Calculated properties

bare wurtzite ZnO(10$\bar{1}$0), ordered monolayer of the alcohol C4H10O (R-OH → RO* + H*, R = butyl, H* on a surface anion), 3.98 molecules per nm², 2 per cell | rev-vdW-DF2 (remark: protons moved, so the layer isn't quite the equation's product) | number of gauche dihedrals in the tail chains: 0 per cell | mean number of adsorbate–substrate bonds: 1 per molecule | avg. bond length, adsorbate O to substrate Zn: 1.98 Å
adsorbate-free hexagonal-phase La$_2$O$_3$(0001), ordered monolayer of the thiol C10H5F17S (R-SH → RS* + H*, R = 1H,1H,2H,2H-perfluorodecyl, H* on a surface anion), 2.49 molecules per nm², 1 per cell | rev-vdW-DF2 (remark: includes a rearrangement of the surface) | number of gauche dihedrals in the tail chains: 0 per cell | mean number of adsorbate–substrate bonds: 3 per molecule | avg. bond length, adsorbate S to substrate La: 3.10 Å
adsorbate-free Au(111) surface, ordered monolayer of the carboxylic acid C12H24O3 (R-COOH → RCOO* + ½ H2, R = 11-hydroxyundecyl), 3.92 molecules per nm², 2 per cell | rev-vdW-DF2 (remark: without the herringbone reconstruction) | number of gauche dihedrals in the tail chains: 0 per cell | mean number of adsorbate–substrate bonds: 2 per molecule | avg. bond length, adsorbate O to substrate Au: 2.25 Å
clean rutile GeO$_2$(110) slab, ordered monolayer of the phosphonic acid C18H39O3P (R-PO(OH)2 → RPO3H* + H*, R = octadecyl, H* on a surface anion), 2.8 molecules per nm², 1 per cell | rev-vdW-DF2 (remark: sensitive to the slab's thickness) | number of gauche dihedrals in the tail chains: 0 per cell | mean number of adsorbate–substrate bonds: 2 per molecule | avg. bond length, adsorbate O to substrate Ge: 1.97 Å
bare AlN(10$\bar{1}$0) surface, ordered monolayer of the carboxylic acid C12H25NO2 (R-COOH → RCOO* + H*, R = 11-aminoundecyl, H* on a surface anion), 4.32 molecules per nm², 2 per cell | rev-vdW-DF2 | number of gauche dihedrals in the tail chains: 0 per cell | mean number of adsorbate–substrate bonds: 1.5 per molecule | avg. bond length, adsorbate O to substrate Al: 1.84 Å
adsorbate-free anatase TiO$_2$(101), ordered monolayer of the phosphonic acid C6H6F9O3P (R-PO(OH)2 → RPO3H* + H*, R = 1H,1H,2H,2H-perfluorohexyl, H* on a surface anion), 2.07 molecules per nm², 2 per cell | rev-vdW-DF2 | number of gauche dihedrals in the tail chains: 0 per cell | mean number of adsorbate–substrate bonds: 2 per molecule | avg. bond length, adsorbate O to substrate Ti: 2.01 Å
bare Ru(0001), ordered monolayer of the carboxylic acid C12H22O2 (R-COOH → RCOO* + ½ H2, R = undec-10-enyl), 3.97 molecules per nm², 1 per cell | rev-vdW-DF2 | number of gauche dihedrals in the tail chains: 0 per cell | mean number of adsorbate–substrate bonds: 2 per molecule | avg. bond length, adsorbate O to substrate Ru: 2.10 Å
clean rutile SnO$_2$(110) slab, ordered monolayer of the carboxylic acid C7H5F9O2 (R-COOH → RCOO* + H*, R = 1H,1H,2H,2H-perfluorohexyl, H* on a surface anion), 1.86 molecules per nm², 2 per cell | rev-vdW-DF2 (remark: sensitive to the slab's thickness) | number of gauche dihedrals in the tail chains: 0 per cell | mean number of adsorbate–substrate bonds: 2 per molecule | avg. bond length, adsorbate O to substrate Sn: 2.17 Å
adsorbate-free Ir(111) surface, ordered monolayer of the thiol C10H5F17S (R-SH → RS* + ½ H2, R = 1H,1H,2H,2H-perfluorodecyl), 2.62 molecules per nm², 1 per cell | rev-vdW-DF2 | number of gauche dihedrals in the tail chains: 0 per cell | mean number of adsorbate–substrate bonds: 3 per molecule | avg. bond length, adsorbate S to substrate Ir: 2.56 Å
bare CoSi2(111), ending in a Si-Co-Si trilayer, ordered monolayer of the thiol C12H26S (R-SH → RS* + ½ H2, R = dodecyl), 3.28 molecules per nm², 2 per cell | rev-vdW-DF2 | number of gauche dihedrals in the tail chains: 0 per cell | mean number of adsorbate–substrate bonds: 2 per molecule | avg. bond length, adsorbate S to substrate Si: 2.23 Å | avg. bond length, adsorbate S to substrate Co: 2.32 Å
bare RuAl(110) surface, ordered monolayer of the thiol C11H24S (R-SH → RS* + ½ H2, R = undecyl), 5.32 molecules per nm², 2 per cell | rev-vdW-DF2 (remark: r2SCAN+rVV10's magnetism here may be an artefact) | number of gauche dihedrals in the tail chains: 0 per cell | mean number of adsorbate–substrate bonds: 2 per molecule | avg. bond length, adsorbate S to substrate Ru: 2.35 Å
diamond(111) with complete H termination of the top C atoms, one H each, ordered monolayer of the alkyne C6H10 (C-H* + R-C≡CH → C-CH=CHR*, R = butyl), 5.21 molecules per nm², 2 per cell | rev-vdW-DF2 | number of gauche dihedrals in the tail chains: 0 per cell | mean number of adsorbate–substrate bonds: 1 per molecule | mean bond length from the molecule's C to the surface's C: 1.53 Å
α-quartz SiO2(10-10) with 7.6 vicinal silanols per nm², ordered monolayer of the aminosilane C16H37NSi (O-H* + R-SiMe2(NMe2) → O-SiMe2R* + HNMe2, R = dodecyl), 2.55 molecules per nm², 2 per cell | rev-vdW-DF2 | number of gauche dihedrals in the tail chains: 1 per cell | mean number of adsorbate–substrate bonds: 1 per molecule | avg. bond length, adsorbate Si to substrate O: 1.71 Å
bare GaN(10$\bar{1}$0) surface, ordered monolayer of the amine C10H6F17N (R-NH2 → RNH2*, R = 1H,1H,2H,2H-perfluorodecyl), 2.03 molecules per nm², 1 per cell | rev-vdW-DF2 (remark: protons moved, so the layer isn't quite the equation's product) | number of gauche dihedrals in the tail chains: 0 per cell | mean number of adsorbate–substrate bonds: 1 per molecule | N–Ga adsorption bond length (N of the molecule, Ga of the surface): 1.90 Å
bare θ-TaN(0001), ending in Ta, ordered monolayer of the amine C10H6F17N (R-NH2 → RNH2*, R = 1H,1H,2H,2H-perfluorodecyl), 3.36 molecules per nm², 1 per cell | rev-vdW-DF2 | number of gauche dihedrals in the tail chains: 0 per cell | mean number of adsorbate–substrate bonds: 1 per molecule | N–Ta adsorption bond length (N of the molecule, Ta of the surface): 2.34 Å
bare RuO$_2$(110) surface, ordered monolayer of the thiol C12H26S (R-SH → RS* + H*, R = dodecyl, H* on a surface anion), 2.55 molecules per nm², 1 per cell | rev-vdW-DF2 (remark: r2SCAN+rVV10's magnetism here may be an artefact; without spin, though the layer may be magnetic) | number of gauche dihedrals in the tail chains: 0 per cell | mean number of adsorbate–substrate bonds: 1 per molecule | S–Ru adsorption bond length (S of the molecule, Ru of the surface): 2.32 Å
bare Ni(111), ordered monolayer of the alkyne C14H26 (R-C≡CH → RCC* + ½ H2, R = dodecyl), 5.5 molecules per nm², 2 per cell | rev-vdW-DF2 | number of gauche dihedrals in the tail chains: 0 per cell | mean number of adsorbate–substrate bonds: 5.5 per molecule | avg. bond length, adsorbate C to substrate Ni: 1.96 Å